Crystal & Symmetry & Method & ΔH_f [eV atom⁻¹] \\
\hline
orthorhombic BaCa5Sr3Mg3 & Cmm2, orthorhombic & GGA-PBEsol & 0.0 \\